Relaxed structures from a DFT study of interstitial Fe near the interface of Si4O5N2 on Si(001)

They can include metastable forms and reference structures, such as a clean host or a free molecule. Learned potentials proposed many of the starting structures, and made any amorphous part.

A periodic cell (FeH12N44O108Si308, charge -1, net moment 3 μB), relaxed in HSE06:
473
Lattice="11.5491 11.5491 0 -11.5491 11.5491 0 -0.5436 -0.5228 28.8671" pbc="T T T"
O -0.431 18.794 0.134
O -0.676 7.254 0.15
O -8.237 11.339 0.347
O 0.388 11.345 0.339
O 3.3 11.349 0.334
O -11.141 11.37 0.315
Si -1.25 11.417 0.529
Si 10.311 11.404 0.514
Si -2.253 3.818 0.58
O 7.038 7.267 0.572
Si 5.419 7.354 0.64
Si 4.936 11.232 0.627
Si -6.596 11.283 0.635
Si -2.244 15.394 0.555
O 5.186 17.592 0.632
Si 2.138 3.587 0.68
Si -6.948 7.549 0.701
Si 2.208 15.097 0.662
Fe 3.868 5.675 0.818
Si 5.197 14.835 0.829
Si -6.33 14.968 0.819
Si 2.321 7.481 0.902
Si -1.895 19.033 0.913
Si -2.1 7.434 1
Si 2.3 19.126 1.042
Si 1.852 11.311 1.139
Si -9.698 11.354 1.134
Si -1.987 13.348 1.827
Si 9.562 13.323 1.825
O -5.942 8.106 1.854
Si 1.635 5.561 2.038
Si -1.978 9.563 1.974
Si 1.808 17.063 2.042
Si -1.924 21.109 1.967
O 5.232 8.081 2.091
Si 5.486 13 2.133
Si -6.072 13.092 2.101
Si 5.47 16.778 2.062
Si -2.207 5.505 2.232
Si -9.701 13.38 2.244
Si 1.844 13.353 2.24
Si -5.977 16.819 2.221
Si -2.115 17.118 2.172
Si 1.889 9.319 2.311
Si -5.989 9.691 2.309
Si 5.479 9.682 2.33
Si 1.833 20.972 2.39
Si 7.631 9.626 3.331
Si -3.967 13.288 3.262
Si 7.581 13.259 3.268
Si -0.193 1.858 3.42
Si -4.172 5.596 3.443
Si -3.909 9.656 3.408
Si -0.187 13.403 3.419
Si -0.139 17.089 3.43
Si -0.226 5.524 3.49
Si 3.581 5.567 3.497
Si -0.146 9.422 3.475
Si 3.651 17.11 3.522
Si -4.034 17.152 3.481
Si -0.182 21.019 3.542
Si -7.84 13.297 3.631
Si 3.703 13.28 3.636
Si -7.845 9.571 3.744
Si 3.658 9.612 3.779
Si -4.048 7.61 4.717
Si 7.518 7.631 4.711
Si 7.496 15.183 4.748
Si -0.195 7.496 4.819
Si -0.168 11.422 4.761
Si 7.588 11.448 4.792
Si -3.963 11.497 4.819
Si 11.383 11.455 4.802
Si -4.017 15.192 4.765
Si -0.182 19.04 4.809
Si -0.19 3.672 4.9
Si 3.678 3.706 4.912
Si 3.692 7.528 4.856
Si -0.157 15.242 4.87
Si 3.704 15.235 4.926
Si 3.704 19.067 4.881
Si -7.894 11.461 5.045
Si 3.621 11.48 5.085
Si -2.14 7.534 6.144
Si -2.126 19.084 6.14
Si -2.151 3.68 6.189
Si 1.741 7.528 6.186
Si -5.906 7.557 6.192
Si 5.638 7.552 6.168
Si -5.884 11.432 6.223
Si -2.057 11.439 6.177
Si 5.664 11.417 6.209
Si 9.475 11.437 6.184
Si -5.909 15.235 6.202
Si -2.109 15.232 6.187
Si 1.754 15.227 6.248
Si 5.646 15.213 6.226
Si 1.739 19.082 6.189
Si 1.742 3.677 6.254
Si -9.863 11.448 6.261
Si 1.65 11.445 6.272
Si -2.127 5.626 7.543
Si -2.105 9.482 7.509
Si 1.709 9.472 7.533
Si 5.617 9.476 7.541
Si 9.454 9.479 7.51
Si -5.898 17.18 7.547
Si -2.121 17.177 7.542
Si 1.717 21.028 7.532
Si 1.729 1.781 7.63
Si -5.898 5.624 7.556
Si 1.745 5.629 7.583
Si -5.929 9.486 7.554
Si -5.923 13.328 7.585
Si -2.076 13.325 7.58
Si 1.719 13.333 7.631
Si 5.63 13.302 7.593
Si 9.444 13.322 7.584
Si 1.751 17.177 7.581
Si -0.194 5.631 8.928
Si 3.702 5.633 8.913
Si -7.897 9.498 8.87
Si -4.008 9.493 8.91
Si -0.19 9.487 8.9
Si 3.651 9.494 8.864
Si 7.54 9.486 8.901
Si -7.861 13.305 8.925
Si -4.009 13.307 8.934
Si 3.684 13.293 8.921
Si -4.011 17.179 8.943
Si -0.189 17.183 8.927
Si 3.702 17.18 8.918
Si -0.184 21.04 8.901
Si -0.188 1.773 8.962
Si -4.012 5.63 8.95
Si -0.182 13.328 8.978
Si 7.531 13.298 8.953
Si 3.662 7.597 10.249
Si -0.173 -0.163 10.315
Si -4.025 3.679 10.274
Si -0.174 3.694 10.292
Si -7.886 7.598 10.252
Si -4.016 7.584 10.278
Si -0.175 7.589 10.27
Si 7.534 7.582 10.274
Si -7.886 11.382 10.284
Si -4.025 11.392 10.318
Si -0.171 11.383 10.317
Si 3.662 11.375 10.284
Si 7.522 11.379 10.323
Si -7.859 15.229 10.26
Si -4.022 15.23 10.268
Si 3.689 15.221 10.257
Si -0.173 15.25 10.299
Si -0.169 19.14 10.268
Si -2.11 3.644 11.613
Si 1.774 3.659 11.63
Si -2.086 7.61 11.626
Si 1.748 7.561 11.648
Si -5.965 7.663 11.605
Si 5.585 7.661 11.602
Si -5.944 15.233 11.622
Si -2.111 15.197 11.615
Si 1.776 15.207 11.632
Si 5.601 15.231 11.624
Si -2.084 19.159 11.621
Si -9.783 11.379 11.685
Si -5.981 11.389 11.661
Si -2.093 11.395 11.681
Si 1.767 11.374 11.687
Si 5.565 11.383 11.663
Si 9.456 11.391 11.682
Si 1.749 19.111 11.65
Si -2.064 5.615 12.833
Si -6.01 5.694 12.835
Si 5.543 5.694 12.836
Si -2.065 17.167 12.834
Si 1.758 5.589 12.954
Si -5.983 13.309 13.013
Si 5.566 13.306 13.012
Si 1.759 17.138 12.955
Si -2.104 1.76 13.051
Si 1.748 1.757 13.054
Si -9.746 9.463 13.077
Si -5.932 9.525 13.109
Si -2.102 9.496 13.074
Si 1.803 9.459 13.078
Si 5.616 9.52 13.11
Si 9.449 9.493 13.074
Si -2.104 13.312 13.051
Si 1.749 13.303 13.055
Si -4.032 5.774 14.024
Si -4.03 17.326 14.029
Si -0.21 5.441 14.241
Si -0.21 16.989 14.241
Si 3.699 5.672 14.295
Si 3.698 17.222 14.297
Si -0.183 1.71 14.434
Si -0.152 9.42 14.396
Si -4.067 13.275 14.376
Si -0.182 13.259 14.434
Si 7.482 13.273 14.375
Si -7.875 13.363 14.429
Si 3.676 13.36 14.43
Si -0.151 20.968 14.396
Si -7.836 9.46 14.523
Si 3.713 9.454 14.523
Si -3.995 9.627 14.513
Si 7.556 9.623 14.512
Si -4.222 3.862 15.271
Si -4.221 15.412 15.274
Si -0.123 7.361 15.525
Si -0.123 18.91 15.525
Si -4.018 7.542 15.572
Si -4.015 19.091 15.579
Si 3.605 3.811 15.734
Si 3.605 15.359 15.733
Si -0.268 3.617 15.825
Si -11.737 11.315 15.804
Si -0.187 11.316 15.804
Si 3.732 11.447 15.81
Si -7.82 11.452 15.811
Si -0.269 15.165 15.825
Si -7.809 7.467 15.86
Si 3.743 7.464 15.861
Si -3.936 11.541 16.057
Si 7.615 11.535 16.055
Si -2.489 3.86 16.738
Si -2.49 15.407 16.743
Si -2.067 7.076 16.764
Si -5.931 15.994 16.781
Si 5.618 15.994 16.78
Si -2.063 18.623 16.768
Si -5.765 6.795 16.933
Si 5.788 6.794 16.939
Si 1.695 6.872 16.914
Si 1.693 18.423 16.917
Si -9.807 11.738 17.018
Si 1.745 11.739 17.014
H -9.828 13.237 17.011
H 1.725 13.238 17.005
Si 1.699 4.369 17.056
Si 1.699 15.919 17.055
Si -5.984 11.517 17.315
Si 5.57 11.508 17.312
N -2.267 5.426 17.407
N -2.261 16.972 17.41
Si -1.875 11.511 17.471
Si 9.674 11.506 17.471
O -3.261 2.755 17.757
O -3.263 14.303 17.764
O 1.4 7.834 18.219
O -6.204 10.121 18.208
O 5.356 10.117 18.213
O 1.391 19.385 18.221
O -5.521 15.497 18.326
O 6.032 15.497 18.324
N -1.799 7.633 18.4
O -2.086 10.229 18.442
O 9.469 10.224 18.441
N -5.917 12.897 18.434
N 5.636 12.896 18.421
N -1.789 19.179 18.404
O -1.317 1.107 18.535
O 1.978 3.708 18.543
O -5.259 6.982 18.487
O 6.297 6.973 18.492
O -1.314 12.655 18.538
O 1.979 15.255 18.538
Si -4.662 14.147 18.598
Si 6.89 14.145 18.591
Si -1.865 6.011 18.942
Si -1.857 17.556 18.946
Si -2.17 8.939 19.41
Si -9.713 11.498 19.356
Si 1.843 11.497 19.351
Si -2.167 20.483 19.412
O -0.434 5.453 19.455
O -0.425 16.998 19.457
O -8.136 8.672 19.567
O 3.422 8.669 19.575
Si -7.131 9.948 19.554
Si 4.431 9.943 19.562
N 3.557 11.446 19.611
N -7.999 11.452 19.616
Si 1.816 8.371 19.678
Si 1.807 19.92 19.681
Si -7.023 12.876 19.801
Si 4.532 12.872 19.788
N 1.035 1.488 19.941
Si -4.419 7.073 19.874
N 1.041 13.036 19.939
Si -4.411 18.613 19.881
Si -0.688 1.311 20.036
Si 1.909 3.042 20.024
N -3.756 8.675 20.009
N 7.798 8.668 20.009
N -10.364 9.988 20.044
N 1.188 9.986 20.033
Si -0.683 12.86 20.039
Si 1.917 14.589 20.02
N -3.08 5.933 20.118
O -4.161 13.867 20.1
O 7.395 13.861 20.091
N -3.069 17.473 20.122
N -8.085 14.073 20.581
N 3.474 14.07 20.567
O 1.349 7.104 20.667
O -1.174 9.025 20.737
O 1.351 18.65 20.669
O -1.172 20.574 20.742
Si 0.428 5.712 20.809
O -6.143 9.714 20.808
O 5.42 9.71 20.817
O 7.554 11.249 20.811
O -4.006 11.253 20.822
Si 0.434 17.253 20.814
O -1.409 2.479 20.904
H 6.132 6.837 20.92
H -5.425 6.851 20.915
O -0.925 11.531 20.914
O 10.613 11.532 20.908
O -1.41 14.027 20.903
O 1.303 4.3 20.958
O 1.319 15.847 20.957
Si -4.542 9.747 21.071
Si 7.024 9.742 21.08
Si -0.09 10.178 21.171
Si -4.516 12.743 21.235
Si 7.038 12.734 21.223
Si -0.097 21.733 21.179
N -6.196 12.721 21.349
N 5.36 12.712 21.331
Si -2.553 5.654 21.726
Si -2.54 17.204 21.733
N -0.82 5.896 22.014
N -0.807 17.422 22.024
H -8.653 12.061 22.095
H 2.898 12.062 22.079
Si -7.686 13.161 22.085
Si 3.873 13.154 22.07
O -2.917 4.157 22.208
O -2.915 15.708 22.218
Si -2.307 2.667 22.266
Si -2.303 14.22 22.268
O 7.974 13.215 22.446
O -3.489 6.691 22.547
O -3.573 13.217 22.453
O -3.46 18.256 22.54
O -4.249 9.265 22.599
O 7.353 9.276 22.604
O 0.561 10.327 22.658
O -11.002 10.364 22.666
O 5.644 7.498 23.349
Si -4.348 7.815 23.318
Si 7.244 7.826 23.335
O -5.936 7.443 23.372
O -1.406 2.431 23.575
O 3.952 13.579 23.641
O -1.396 13.98 23.571
H 1.181 4.697 23.714
Si -0.615 6.182 23.705
O -7.624 13.588 23.661
H 1.283 16.347 23.686
Si -0.606 17.73 23.718
O -0.756 19.328 24.009
O -0.755 7.76 24.077
Si -10.557 10.875 24.17
Si 1.012 10.865 24.151
H -4.37 15.915 24.207
H -4.486 4.376 24.332
N 0.819 5.451 24.279
O 3.227 8.117 24.337
N 0.851 17.029 24.292
O -1.935 5.557 24.428
O -8.335 8.087 24.357
O -9.059 11.491 24.387
O 2.504 11.486 24.361
O -1.905 17.124 24.48
O 0.028 0.537 24.615
O 0.026 12.062 24.574
Si -6.855 7.515 24.704
Si 4.705 7.518 24.667
Si -1.095 1.639 24.948
N -3.743 7.752 24.917
Si -7.977 12.579 24.931
Si 3.585 12.576 24.915
Si -1.064 13.185 24.934
N -3.72 19.281 24.935
N 0.888 9.48 25.143
N -4.42 16.458 25.054
N 0.865 21.019 25.131
N -4.452 4.953 25.159
O 4.583 5.979 25.215
Si -3.186 6.094 25.308
Si -0.667 20.285 25.321
O -6.947 6.026 25.374
Si -0.635 8.75 25.364
O 9.781 9.903 25.446
O -6.644 11.802 25.417
O 4.904 11.789 25.415
Si -3.187 17.618 25.372
O -1.764 9.895 25.477
Si -9.372 8.482 25.563
Si 2.206 8.486 25.56
O -2.338 12.447 25.608
O 9.182 12.439 25.604
N -6.188 8.621 25.841
Si 1.315 5.533 25.927
N 5.362 8.567 25.859
O -0.579 2.748 25.994
Si -4.507 8.833 26.044
N 7.254 10.518 26.043
N -4.285 10.555 26.046
O -0.504 14.265 25.975
Si -5.807 16.681 26.012
Si 1.335 17.076 25.95
Si 7.05 8.78 26.08
O 3.047 13.495 26.13
Si -5.82 5.139 26.166
O 1.79 7.047 26.174
O -8.497 13.479 26.181
O 1.805 18.601 26.224
O 2.452 4.445 26.304
Si -2.652 11.006 26.272
Si 8.878 10.986 26.262
O 2.477 16.004 26.37
O -0.661 7.886 26.721
O 2.962 9.29 26.721
O -8.609 9.357 26.677
Si 5.911 11.433 26.659
Si -5.634 11.469 26.661
N -6.458 15.242 26.739
O -0.691 19.391 26.651
N 5.099 15.219 26.796
N -2.689 6.153 26.926
N -0.01 5.226 26.991
Si 3.403 14.834 27.01
Si -8.145 14.872 26.965
N -0.014 16.753 26.961
N -2.726 17.659 27.001
Si 4.469 9.038 27.236
Si -7.112 9.1 27.196
O -5.242 17.618 27.172
O 6.45 12.827 27.294
O -5.113 12.862 27.305
Si -0.388 15.124 27.332
Si -0.405 3.59 27.352
O -5.258 6.028 27.412
Si -1.099 6.487 27.421
Si -1.117 18.005 27.399
O -4.099 8.372 27.551
O 7.464 8.368 27.575
O 9.232 11.007 27.849
Si -3.926 6.788 27.939
N -6.466 10.545 27.889
N 5.082 10.523 27.89
O -2.331 11.015 27.864
Si -5.482 14.342 27.892
Si 6.075 14.284 27.924
Si -4.011 18.335 28.107
O 0.732 2.81 28.191
O 0.734 14.381 28.213
O -7.174 7.905 28.261
O -1.666 15.054 28.283
O -1.642 3.586 28.358
O 4.404 7.931 28.385
O -4.104 3.398 28.467
H 1.072 7.34 28.535
O -4.125 14.985 28.479
H 1.323 18.846 28.526
N 3.17 3.202 28.738
N 3.198 14.546 28.73
